DFT results

[r2SCAN on HSE06 geometries] monoclinic HfO2 (P21/c), Tc on Hf's site, charge +1, spin 1, about C1 symmetry, nucleus: O with 1 Tc at 1.97 Å and 2 Hf at 2.11 to 2.15 Å, 1.97 Å from the atom with the most spin: C_Q(¹⁷O) = -4.74 MHz, site spin magnetisation (Voronoi-cell integration) = 0.120 electrons